{"formula": "rhombohedral Ca3MoO6", "sg": "R3", "case": "(11-20) surface plane, against: GaAs", "xc": "r²SCAN+U", "remark": "a learned potential puts a cut that couldn't be used 0.14 J/m² lower", "semilocal ionisation energy [eV]": 6.53, "semilocal electron affinity [eV]": 3.41}
{"formula": "triclinic Cs3LuH6", "sg": "P-1", "case": "(1-10) surface plane", "xc": "r2SCAN meta-GGA", "remark": "the crystal distorts in a learned potential", "semilocal ionisation energy [eV]": 4.74, "semilocal electron affinity [eV]": 1.69}
{"formula": "rhombohedral MgNiO3", "sg": "R-3", "case": "(0001) surface plane, atoms: as cut", "xc": "r²SCAN+rVV10", "semilocal ionisation energy [eV]": 2.86, "semilocal electron affinity [eV]": 1.23}
{"formula": "rhombohedral ZnSn(BO3)2", "sg": "R-3", "case": "(0001) surface plane", "xc": "r²SCAN+rVV10", "remark": "about 1.6 eV more on a face of like energy", "semilocal ionisation energy [eV]": 6.79, "semilocal electron affinity [eV]": 2.85}
{"formula": "rhombohedral Ni6V2W2O17", "sg": "R32", "case": "(0001) surface plane", "xc": "r²SCAN+U+rVV10", "semilocal ionisation energy [eV]": 9.39, "semilocal electron affinity [eV]": 7.47}
{"formula": "triclinic WO(PO4)F", "sg": "P-1", "case": "(100) surface plane", "xc": "r²SCAN+rVV10", "semilocal ionisation energy [eV]": 9.82, "semilocal electron affinity [eV]": 6.24}
{"formula": "Lu2Y2C3", "sg": "I213", "case": "(100) surface", "xc": "r²SCAN+rVV10", "semilocal ionisation energy [eV]": 3.18, "semilocal electron affinity [eV]": 2.42}
{"formula": "monoclinic WO2(SO4)", "sg": "P21/c", "case": "(100) surface plane", "xc": "r²SCAN+rVV10", "semilocal ionisation energy [eV]": 9.47, "semilocal electron affinity [eV]": 7.18}
{"formula": "tetragonal Ge7Se12F4", "sg": "P-4", "case": "(001) surface plane", "xc": "r²SCAN+rVV10", "semilocal ionisation energy [eV]": 7.46, "semilocal electron affinity [eV]": 5.43}
{"formula": "orthorhombic Cs3Li2CuTe3", "sg": "Cmme", "case": "(001) surface plane", "xc": "r²SCAN+rVV10", "semilocal ionisation energy [eV]": 1.69, "semilocal electron affinity [eV]": 0.22}
{"formula": "trigonal InNHCl", "sg": "P-3m1", "case": "(0001) surface plane", "xc": "r²SCAN+rVV10", "semilocal ionisation energy [eV]": 7.47, "semilocal electron affinity [eV]": 5.10}
{"formula": "orthorhombic Hf2B2O7", "sg": "Pnma", "case": "(100) surface plane, against: SiC", "xc": "r2SCAN meta-GGA", "semilocal ionisation energy [eV]": 7.32, "semilocal electron affinity [eV]": 2.04}